DFT results

Cl-capped silicon (100)-(2×1) surface, one Cl on each atom of the dimers, reaction Cl* + AsH3 → AsH2* + HCl, A = 1.18 nm² per cell by r2SCAN+rVV10 → product-state length of the newly formed As–Si bond 2.38 Å